Simulation summary

Within ωB97M-V/SMD//B3LYP-D4, the aqueous-phase reaction of OH⁻ with Si(SiH3)3-SiH3 (Si cluster model) that breaks the Si-Si bond (3 further explicit waters, etchant at 1 mol/L, direct path with no adduct) (remark: this method missed its lab check) is found to have a gas-phase electronic part of the Gibbs energy barrier at 25 °C of -75.0 kJ/mol, a continuum solvation part of the Gibbs energy barrier at 25 °C of 74.2 kJ/mol, a zero-point part of the Gibbs energy barrier at 25 °C of 9.5 kJ/mol, a thermal enthalpy part of the Gibbs energy barrier at 25 °C of -1.8 kJ/mol and an entropic (-TΔS) part of the Gibbs energy barrier at 25 °C of 58.4 kJ/mol.

Within ωB97M-V/SMD//B3LYP-D4, the aqueous cleavage of the Ti-N bond of Ti(OH)3-NHTi(OH)3 (a cluster model of the oxidised surface of a nitride of Ti) by NH2OH (by its O) (3 further explicit waters, etchant at 1 mol/L, a path on which the metal first binds the new group) (remark: this method missed its lab check; rough, as its top isn't a saddle; the metal has fewer neighbors than in many solids, so may react far more easily than its film; the metal may hold too few waters; ωB97M-V's barriers on metals are below measured ones; forms with a further bridge, which can be much lower, were left out) is found to have a gas-phase electronic part of the Gibbs energy barrier at 25 °C of 42.3 kJ/mol, a continuum solvation part of the Gibbs energy barrier at 25 °C of -1.7 kJ/mol, a zero-point part of the Gibbs energy barrier at 25 °C of -8.9 kJ/mol, a thermal enthalpy part of the Gibbs energy barrier at 25 °C of 0.2 kJ/mol and an entropic (-TΔS) part of the Gibbs energy barrier at 25 °C of 0.3 kJ/mol.

Within ωB97M-V/SMD//B3LYP-D4, the aqueous cleavage of the Si-Si bond of Si(OH)-Si under the dimer of a nine-atom cage cut from Si(100) and capped with H (a cluster model of silicon) by F⁻ (3 further explicit waters, etchant at 1 mol/L, associative path) (remark: this method missed its lab check) is found to have a gas-phase electronic part of the Gibbs energy barrier at 25 °C of -111.9 kJ/mol, a continuum solvation part of the Gibbs energy barrier at 25 °C of 107.7 kJ/mol, a zero-point part of the Gibbs energy barrier at 25 °C of -4.5 kJ/mol, a thermal enthalpy part of the Gibbs energy barrier at 25 °C of -1.4 kJ/mol and an entropic (-TΔS) part of the Gibbs energy barrier at 25 °C of 58.8 kJ/mol.

the aqueous cleavage of the Si-Si bond of Si(BH3⁻)(SiH3)(OH)-SiH3 (a cluster model of silicon with boron) by F⁻ (3 further explicit waters, etchant at 1 mol/L, direct path with no adduct) was studied in ωB97M-V/SMD//B3LYP-D4 (remark: this method missed its lab check; continuum solvation is poor at so high a charge), where its gas-phase electronic part of the Gibbs energy barrier at 25 °C equals 199.8 kJ/mol, its continuum solvation part of the Gibbs energy barrier at 25 °C equals -181.3 kJ/mol, its zero-point part of the Gibbs energy barrier at 25 °C equals 5.3 kJ/mol, its thermal enthalpy part of the Gibbs energy barrier at 25 °C equals 0.0 kJ/mol and its entropic (-TΔS) part of the Gibbs energy barrier at 25 °C equals 54.6 kJ/mol.

Within ωB97M-V/SMD//B3LYP-D4, acid-promoted hydrolysis of the Si–C linkage in Si(OH)2F–CH2SiH3 (model compound for SiC or SiCO) with aqueous H3O⁺ (3 further explicit waters, etchant at 1 mol/L, direct path with no adduct) (remark: this method missed its lab check; probably too high, as the hydronium must stay beside the bond) is found to have a gas-phase electronic part of the Gibbs energy barrier at 25 °C of 79.6 kJ/mol, a continuum solvation part of the Gibbs energy barrier at 25 °C of 31.4 kJ/mol, a zero-point part of the Gibbs energy barrier at 25 °C of 2.9 kJ/mol, a thermal enthalpy part of the Gibbs energy barrier at 25 °C of -3.9 kJ/mol and an entropic (-TΔS) part of the Gibbs energy barrier at 25 °C of 62.3 kJ/mol.

Within ωB97M-V/SMD//B3LYP-D4, the aqueous cleavage of the Ga-As bond of Ga(OH)2(H2O)-AsH2 (a cluster model of GaAs) by acetic acid (3 further explicit waters, etchant at 1 mol/L, a path on which the metal first binds the new group) (remark: this method missed its lab check; a lower path may exist; the metal has fewer neighbors than in many solids, so may react far more easily than its film; the metal may hold too few waters; ωB97M-V's barriers on metals are below measured ones) is found to have a gas-phase electronic part of the Gibbs energy barrier at 25 °C of 201.2 kJ/mol, a continuum solvation part of the Gibbs energy barrier at 25 °C of -103.1 kJ/mol, a zero-point part of the Gibbs energy barrier at 25 °C of -9.2 kJ/mol, a thermal enthalpy part of the Gibbs energy barrier at 25 °C of -2.6 kJ/mol and an entropic (-TΔS) part of the Gibbs energy barrier at 25 °C of 8.1 kJ/mol.

the aqueous cleavage of the Si-C bond of Si(OH)3-CH(SiH3)2 (a cluster model of SiC or SiCO) by OH⁻ (3 further explicit waters, etchant at 1 mol/L, associative path) was studied in ωB97M-V/SMD//B3LYP-D4 (remark: this method missed its lab check), where its gas-phase electronic part of the Gibbs energy barrier at 25 °C equals 37.9 kJ/mol, its continuum solvation part of the Gibbs energy barrier at 25 °C equals 37.2 kJ/mol, its zero-point part of the Gibbs energy barrier at 25 °C equals -1.3 kJ/mol, its thermal enthalpy part of the Gibbs energy barrier at 25 °C equals -1.3 kJ/mol and its entropic (-TΔS) part of the Gibbs energy barrier at 25 °C equals 2.6 kJ/mol.

Within ωB97M-V/SMD//B3LYP-D4, aqueous-phase acidic Si–Cl hydrolysis with H3O⁺ in a Si(SiH3)3–Cl cluster representing silicon after halogen etching (3 further explicit waters, etchant at 1 mol/L, associative path) (remark: this method missed its lab check; probably too high, as the hydronium must stay beside the bond) is found to have a gas-phase electronic part of the Gibbs energy barrier at 25 °C of 94.9 kJ/mol, a continuum solvation part of the Gibbs energy barrier at 25 °C of -84.7 kJ/mol, a zero-point part of the Gibbs energy barrier at 25 °C of 6.7 kJ/mol, a thermal enthalpy part of the Gibbs energy barrier at 25 °C of -6.2 kJ/mol and an entropic (-TΔS) part of the Gibbs energy barrier at 25 °C of 67.5 kJ/mol.

Within ωB97M-V/SMD//B3LYP-D4, the reaction of H3PO4 with TiF3–OTi(OH)3 (model compound for TiO2) that cleaves the Ti–O linkage in aqueous solution (3 further explicit waters, etchant at 1 mol/L, a path on which the metal first binds the new group) (remark: this method missed its lab check; the metal has fewer neighbors than in many solids, so may react far more easily than its film; the metal may hold too few waters; ωB97M-V's barriers on metals are below measured ones; forms with a further bridge, which can be much lower, were left out) is found to have a gas-phase electronic part of the Gibbs energy barrier at 25 °C of 74.6 kJ/mol, a continuum solvation part of the Gibbs energy barrier at 25 °C of -32.3 kJ/mol, a zero-point part of the Gibbs energy barrier at 25 °C of -4.1 kJ/mol, a thermal enthalpy part of the Gibbs energy barrier at 25 °C of 1.2 kJ/mol and an entropic (-TΔS) part of the Gibbs energy barrier at 25 °C of -2.2 kJ/mol.

the aqueous cleavage of the Si-Cl bond of SiH3-Cl by OH⁻ (3 further explicit waters, etchant at 1 mol/L, direct path with no adduct) was studied in ωB97M-V/SMD//B3LYP-D4 (remark: this method missed its lab check; rough, as its top isn't a saddle), where its gas-phase electronic part of the Gibbs energy barrier at 25 °C equals -23.7 kJ/mol, its continuum solvation part of the Gibbs energy barrier at 25 °C equals 9.5 kJ/mol, its zero-point part of the Gibbs energy barrier at 25 °C equals 5.1 kJ/mol, its thermal enthalpy part of the Gibbs energy barrier at 25 °C equals 3.3 kJ/mol and its entropic (-TΔS) part of the Gibbs energy barrier at 25 °C equals 38.8 kJ/mol.

Within ωB97M-V/SMD//B3LYP-D4, the H2PO4⁻-induced splitting of the Si–N bond of the water-solvated silicon nitride cluster Si(NHSiH3)2(OH)-NHSiH3 (3 further explicit waters, etchant at 1 mol/L, associative path) (remark: this method missed its lab check; ωB97M-V's Si-N barriers are far below those from measured etch rates) is found to have a gas-phase electronic part of the Gibbs energy barrier at 25 °C of -131.8 kJ/mol, a continuum solvation part of the Gibbs energy barrier at 25 °C of 121.4 kJ/mol, a zero-point part of the Gibbs energy barrier at 25 °C of 3.6 kJ/mol, a thermal enthalpy part of the Gibbs energy barrier at 25 °C of -1.9 kJ/mol and an entropic (-TΔS) part of the Gibbs energy barrier at 25 °C of 62.0 kJ/mol.

Within ωB97M-V/SMD//B3LYP-D4, acid-promoted hydrolysis of the Si–C linkage in Si(OH)3–C(SiH3)3 (model compound for SiC or SiCO) with aqueous H3O⁺ (3 further explicit waters, etchant at 1 mol/L, associative path) (remark: this method missed its lab check; probably too high, as the hydronium must stay beside the bond) is found to have a gas-phase electronic part of the Gibbs energy barrier at 25 °C of 246.1 kJ/mol, a continuum solvation part of the Gibbs energy barrier at 25 °C of -137.3 kJ/mol, a zero-point part of the Gibbs energy barrier at 25 °C of 9.8 kJ/mol, a thermal enthalpy part of the Gibbs energy barrier at 25 °C of -5.5 kJ/mol and an entropic (-TΔS) part of the Gibbs energy barrier at 25 °C of 63.4 kJ/mol.

the aqueous reaction of [B(OH)3-F]⁻ with H3O⁺ that splits the B-F bond by acid hydrolysis (3 further explicit waters, etchant at 1 mol/L, dissociative path) was studied in ωB97M-V/SMD//B3LYP-D4 (remark: this method missed its lab check), where its gas-phase electronic part of the Gibbs energy barrier at 25 °C equals 70.0 kJ/mol, its continuum solvation part of the Gibbs energy barrier at 25 °C equals -28.1 kJ/mol, its zero-point part of the Gibbs energy barrier at 25 °C equals -4.3 kJ/mol, its thermal enthalpy part of the Gibbs energy barrier at 25 °C equals -2.6 kJ/mol and its entropic (-TΔS) part of the Gibbs energy barrier at 25 °C equals 5.7 kJ/mol.

Within ωB97M-V/SMD//B3LYP-D4, the wet-etch step in which aqueous F⁻ breaks the Si-O bond of the SiO2 cluster model Si(OH)3-OSi(OH)3 (3 further explicit waters, etchant at 1 mol/L, associative path) (remark: this method missed its lab check) is found to have a gas-phase electronic part of the Gibbs energy barrier at 25 °C of 30.2 kJ/mol, a continuum solvation part of the Gibbs energy barrier at 25 °C of 16.9 kJ/mol, a zero-point part of the Gibbs energy barrier at 25 °C of 4.1 kJ/mol, a thermal enthalpy part of the Gibbs energy barrier at 25 °C of -2.5 kJ/mol and an entropic (-TΔS) part of the Gibbs energy barrier at 25 °C of 5.5 kJ/mol.

the aqueous cleavage of the In-As bond of In(OH)2(H2O)-AsH2 (a cluster model of InAs) by HCl (3 further explicit waters, etchant at 1 mol/L, its parts already together, a path on which the metal first binds the new group) was studied in ωB97M-V/SMD//B3LYP-D4 (remark: this method missed its lab check; the metal has fewer neighbors than in many solids, so may react far more easily than its film; the metal may hold too few waters; ωB97M-V's barriers on metals are below measured ones), where its gas-phase electronic part of the Gibbs energy barrier at 25 °C equals 142.1 kJ/mol, its continuum solvation part of the Gibbs energy barrier at 25 °C equals -34.1 kJ/mol, its zero-point part of the Gibbs energy barrier at 25 °C equals -11.8 kJ/mol, its thermal enthalpy part of the Gibbs energy barrier at 25 °C equals -3.8 kJ/mol and its entropic (-TΔS) part of the Gibbs energy barrier at 25 °C equals 9.9 kJ/mol.

Within ωB97M-V/SMD//B3LYP-D4, the aqueous oxidation of the Si-H bond of Si(OSiH3)2(SiH3)-H (a cluster model of silicon's native oxide) by peracetic acid (3 further explicit waters, etchant at 1 mol/L, multistep oxidation) (remark: this method missed its lab check) is found to have a gas-phase electronic part of the Gibbs energy barrier at 25 °C of 40.2 kJ/mol, a continuum solvation part of the Gibbs energy barrier at 25 °C of -10.2 kJ/mol, a zero-point part of the Gibbs energy barrier at 25 °C of 6.5 kJ/mol, a thermal enthalpy part of the Gibbs energy barrier at 25 °C of -5.3 kJ/mol and an entropic (-TΔS) part of the Gibbs energy barrier at 25 °C of 70.3 kJ/mol.

Within ωB97M-V/SMD//B3LYP-D4, the rupture of the Si–N linkage of Si(NHSiH3)(NH2)2–NH2 (a molecular model of silicon nitride) by HF and H3O⁺ acting together in water (3 further explicit waters, etchant at 1 mol/L, its parts already together, associative path) (remark: this method missed its lab check; ωB97M-V's Si-N barriers are far below those from measured etch rates) is found to have a gas-phase electronic part of the Gibbs energy barrier at 25 °C of 4.7 kJ/mol, a continuum solvation part of the Gibbs energy barrier at 25 °C of 38.0 kJ/mol, a zero-point part of the Gibbs energy barrier at 25 °C of -9.1 kJ/mol, a thermal enthalpy part of the Gibbs energy barrier at 25 °C of 2.8 kJ/mol and an entropic (-TΔS) part of the Gibbs energy barrier at 25 °C of -5.3 kJ/mol.

Within ωB97M-V/SMD//B3LYP-D4, the aqueous cleavage of the Si-Si bond of SiH(OSiH3)2-SiH3 (a cluster model of silicon's native oxide) by F⁻ (3 further explicit waters, etchant at 1 mol/L, associative path) (remark: this method missed its lab check; B3LYP-D4 and ωB97M-V disagree, so the saddle may be misplaced) is found to have a gas-phase electronic part of the Gibbs energy barrier at 25 °C of -102.3 kJ/mol, a continuum solvation part of the Gibbs energy barrier at 25 °C of 75.7 kJ/mol, a zero-point part of the Gibbs energy barrier at 25 °C of 10.9 kJ/mol, a thermal enthalpy part of the Gibbs energy barrier at 25 °C of -4.8 kJ/mol and an entropic (-TΔS) part of the Gibbs energy barrier at 25 °C of 69.2 kJ/mol.

Within ωB97M-V/SMD//B3LYP-D4, the aqueous cleavage of the Si-Si bond of Si(GeH3)(SiH3)(OH)-SiH3 (a cluster model of SiGe) by HF2⁻ (3 further explicit waters, etchant at 1 mol/L, associative path) (remark: this method missed its lab check; rough, as its top isn't a saddle) is found to have a gas-phase electronic part of the Gibbs energy barrier at 25 °C of -81.5 kJ/mol, a continuum solvation part of the Gibbs energy barrier at 25 °C of 89.2 kJ/mol, a zero-point part of the Gibbs energy barrier at 25 °C of 5.2 kJ/mol, a thermal enthalpy part of the Gibbs energy barrier at 25 °C of -1.6 kJ/mol and an entropic (-TΔS) part of the Gibbs energy barrier at 25 °C of 59.0 kJ/mol.

Within ωB97M-V/SMD//B3LYP-D4, Si-Si scission by HF(aq) (Si model cluster: Si(SiH3)F2-SiH3) (6 further explicit waters, etchant at 1 mol/L, associative path) (remark: this method missed its lab check; B3LYP-D4 and ωB97M-V disagree, so the saddle may be misplaced) is found to have a gas-phase electronic part of the Gibbs energy barrier at 25 °C of 45.1 kJ/mol, a continuum solvation part of the Gibbs energy barrier at 25 °C of -36.3 kJ/mol, a zero-point part of the Gibbs energy barrier at 25 °C of 9.0 kJ/mol, a thermal enthalpy part of the Gibbs energy barrier at 25 °C of 0.0 kJ/mol and an entropic (-TΔS) part of the Gibbs energy barrier at 25 °C of 55.9 kJ/mol.

the oxidative attack of peracetic acid on the Ge–Sn bond of GeH2(OH)–SnH3 (a cluster mimicking GeSn) in aqueous medium (3 further explicit waters, etchant at 1 mol/L, one-step oxidation) was studied in ωB97M-V/SMD//B3LYP-D4 (remark: this method missed its lab check; B3LYP-D4 and ωB97M-V disagree, so the saddle may be misplaced; probably too high, as this functional overestimates saddles with a long O-O bond), where its gas-phase electronic part of the Gibbs energy barrier at 25 °C equals 71.1 kJ/mol, its continuum solvation part of the Gibbs energy barrier at 25 °C equals 0.3 kJ/mol, its zero-point part of the Gibbs energy barrier at 25 °C equals 0.4 kJ/mol, its thermal enthalpy part of the Gibbs energy barrier at 25 °C equals 1.9 kJ/mol and its entropic (-TΔS) part of the Gibbs energy barrier at 25 °C equals 49.6 kJ/mol.

Within ωB97M-V/SMD//B3LYP-D4, hydrolytic cleavage of the silicon–oxygen bond of the SiO2 model compound Si(OH)2F-OSiH3 by H3O⁺ in aqueous acid (6 further explicit waters, etchant at 1 mol/L, associative path) (remark: this method missed its lab check; probably too high, as the hydronium must stay beside the bond) is found to have a gas-phase electronic part of the Gibbs energy barrier at 25 °C of 27.8 kJ/mol, a continuum solvation part of the Gibbs energy barrier at 25 °C of -46.1 kJ/mol, a zero-point part of the Gibbs energy barrier at 25 °C of 19.6 kJ/mol, a thermal enthalpy part of the Gibbs energy barrier at 25 °C of -6.9 kJ/mol and an entropic (-TΔS) part of the Gibbs energy barrier at 25 °C of 69.8 kJ/mol.

the aqueous cleavage of the Si-Si bond of Si(OH)3-SiH3 (a cluster model of silicon) by F⁻ with NH4⁺ (3 further explicit waters, etchant at 1 mol/L, its parts already together, associative path) was studied in ωB97M-V/SMD//B3LYP-D4 (remark: this method missed its lab check), where its gas-phase electronic part of the Gibbs energy barrier at 25 °C equals -31.5 kJ/mol, its continuum solvation part of the Gibbs energy barrier at 25 °C equals 21.0 kJ/mol, its zero-point part of the Gibbs energy barrier at 25 °C equals 7.8 kJ/mol, its thermal enthalpy part of the Gibbs energy barrier at 25 °C equals -0.3 kJ/mol and its entropic (-TΔS) part of the Gibbs energy barrier at 25 °C equals 54.7 kJ/mol.

the aqueous cleavage of the Si-Si bond of SiH3-SiH3 (a cluster model of silicon) by water (helped by HF) (3 further explicit waters, etchant at 1 mol/L, direct path with no adduct) was studied in ωB97M-V/SMD//B3LYP-D4 (remark: this method missed its lab check), where its gas-phase electronic part of the Gibbs energy barrier at 25 °C equals 167.7 kJ/mol, its continuum solvation part of the Gibbs energy barrier at 25 °C equals -68.1 kJ/mol, its zero-point part of the Gibbs energy barrier at 25 °C equals -7.7 kJ/mol, its thermal enthalpy part of the Gibbs energy barrier at 25 °C equals 0.6 kJ/mol and its entropic (-TΔS) part of the Gibbs energy barrier at 25 °C equals 44.8 kJ/mol.

Within ωB97M-V/SMD//B3LYP-D4, the aqueous cleavage of the Si-N bond of Si(NHSiH3)3-NH2 (a cluster model of silicon nitride) by water (helped by acetic acid) (3 further explicit waters, etchant at 1 mol/L, associative path) (remark: this method missed its lab check; ωB97M-V's Si-N barriers are far below those from measured etch rates) is found to have a gas-phase electronic part of the Gibbs energy barrier at 25 °C of 69.9 kJ/mol, a continuum solvation part of the Gibbs energy barrier at 25 °C of -46.9 kJ/mol, a zero-point part of the Gibbs energy barrier at 25 °C of 7.5 kJ/mol, a thermal enthalpy part of the Gibbs energy barrier at 25 °C of -5.6 kJ/mol and an entropic (-TΔS) part of the Gibbs energy barrier at 25 °C of 14.4 kJ/mol.

Within ωB97M-V/SMD//B3LYP-D4, aqueous Si-O scission with HF2⁻ as the etching species (Si(OSiH3)2(OCH3)-OSiH3 cluster for SiO2) (3 further explicit waters, etchant at 1 mol/L, associative path) (remark: this method missed its lab check) is found to have a gas-phase electronic part of the Gibbs energy barrier at 25 °C of -70.4 kJ/mol, a continuum solvation part of the Gibbs energy barrier at 25 °C of 49.9 kJ/mol, a zero-point part of the Gibbs energy barrier at 25 °C of 15.3 kJ/mol, a thermal enthalpy part of the Gibbs energy barrier at 25 °C of -2.1 kJ/mol and an entropic (-TΔS) part of the Gibbs energy barrier at 25 °C of 63.1 kJ/mol.

Within ωB97M-V/SMD//B3LYP-D4, the aqueous oxidation of the Si-Si bond of Si(AsH2)(SiH3)(OH)-SiH3 (a cluster model of silicon with arsenic) by HO2⁻ (3 further explicit waters, etchant at 1 mol/L, multistep oxidation) (remark: this method missed its lab check) is found to have a gas-phase electronic part of the Gibbs energy barrier at 25 °C of 10.9 kJ/mol, a continuum solvation part of the Gibbs energy barrier at 25 °C of 15.3 kJ/mol, a zero-point part of the Gibbs energy barrier at 25 °C of 0.4 kJ/mol, a thermal enthalpy part of the Gibbs energy barrier at 25 °C of -2.5 kJ/mol and an entropic (-TΔS) part of the Gibbs energy barrier at 25 °C of 6.8 kJ/mol.

Within ωB97M-V/SMD//B3LYP-D4, peracetic acid oxidation of the Ge–Ge bond of the Ge model cluster Ge(GeH3)3–GeH3 in water (3 further explicit waters, etchant at 1 mol/L, one-step oxidation) (remark: this method missed its lab check; B3LYP-D4 and ωB97M-V disagree, so the saddle may be misplaced; probably too high, as this functional overestimates saddles with a long O-O bond; ωB97M-V's barriers for Ge and SiGe are far above those from measured etch rates) is found to have a gas-phase electronic part of the Gibbs energy barrier at 25 °C of 143.6 kJ/mol, a continuum solvation part of the Gibbs energy barrier at 25 °C of -45.0 kJ/mol, a zero-point part of the Gibbs energy barrier at 25 °C of -1.3 kJ/mol, a thermal enthalpy part of the Gibbs energy barrier at 25 °C of 4.5 kJ/mol and an entropic (-TΔS) part of the Gibbs energy barrier at 25 °C of 48.2 kJ/mol.

Ta–O bond cleavage in TaO(OH)2-OTaO(OH)2 (Ta2O5 cluster model) by HF2⁻ and NH4⁺ in aqueous solution (3 further explicit waters, etchant at 1 mol/L, its parts already together, a path on which the metal first binds the new group) was studied in ωB97M-V/SMD//B3LYP-D4 (remark: this method missed its lab check; rough, as its top isn't a saddle; the metal has fewer neighbors than in many solids, so may react far more easily than its film; the metal may hold too few waters; ωB97M-V's barriers on metals are below measured ones; forms with a further bridge, which can be much lower, were left out), where its gas-phase electronic part of the Gibbs energy barrier at 25 °C equals 104.0 kJ/mol, its continuum solvation part of the Gibbs energy barrier at 25 °C equals -31.8 kJ/mol, its zero-point part of the Gibbs energy barrier at 25 °C equals -0.6 kJ/mol, its thermal enthalpy part of the Gibbs energy barrier at 25 °C equals 0.3 kJ/mol and its entropic (-TΔS) part of the Gibbs energy barrier at 25 °C equals -2.7 kJ/mol.

the oxidation of the Ge–Si bond in the SiGe cluster model GeH(SiH3)2-SiH3 by H2O2 in aqueous solution (3 further explicit waters, etchant at 1 mol/L, one-step oxidation) was studied in ωB97M-V/SMD//B3LYP-D4 (remark: this method missed its lab check; ωB97M-V's barriers for Ge and SiGe are far above those from measured etch rates), where its gas-phase electronic part of the Gibbs energy barrier at 25 °C equals 81.7 kJ/mol, its continuum solvation part of the Gibbs energy barrier at 25 °C equals -2.5 kJ/mol, its zero-point part of the Gibbs energy barrier at 25 °C equals -2.2 kJ/mol, its thermal enthalpy part of the Gibbs energy barrier at 25 °C equals -2.4 kJ/mol and its entropic (-TΔS) part of the Gibbs energy barrier at 25 °C equals 55.1 kJ/mol.

Within ωB97M-V/SMD//B3LYP-D4, the aqueous cleavage of the Si-O bond of Si(OSiH3)2(CH3)-OSiH3 (a cluster model of a low-k organosilicate) by HF with H3O⁺ (3 further explicit waters, etchant at 1 mol/L, its parts already together, direct path with no adduct) (remark: this method missed its lab check) is found to have a gas-phase electronic part of the Gibbs energy barrier at 25 °C of 22.7 kJ/mol, a continuum solvation part of the Gibbs energy barrier at 25 °C of -13.6 kJ/mol, a zero-point part of the Gibbs energy barrier at 25 °C of 12.8 kJ/mol, a thermal enthalpy part of the Gibbs energy barrier at 25 °C of -2.3 kJ/mol and an entropic (-TΔS) part of the Gibbs energy barrier at 25 °C of 62.9 kJ/mol.

Within ωB97M-V/SMD//B3LYP-D4, the aqueous cleavage of the Si-O bond of Si(OH)2-O in the ring Si(OH)2O(SiH2O)3 (a cluster model of SiO2) by H3PO4 (3 further explicit waters, etchant at 1 mol/L, associative path) (remark: this method missed its lab check) is found to have a gas-phase electronic part of the Gibbs energy barrier at 25 °C of -32.6 kJ/mol, a continuum solvation part of the Gibbs energy barrier at 25 °C of 30.3 kJ/mol, a zero-point part of the Gibbs energy barrier at 25 °C of 7.9 kJ/mol, a thermal enthalpy part of the Gibbs energy barrier at 25 °C of -5.9 kJ/mol and an entropic (-TΔS) part of the Gibbs energy barrier at 25 °C of 72.9 kJ/mol.